Calculations on a (001) slab of Ti3CuAl2 in #10 (13.7 Å film) with DFT-PBEsol yield an electronic DOS in a window of about ±0.2 eV centered on the Fermi energy of 1.153 states/eV per atom.
With vdW-DF-cx, we obtain for a (010) film of Ir2Pt (about 12 Å thick) an electronic DOS in a window of about ±0.2 eV centered on the Fermi energy of 1.103 states/eV per atom.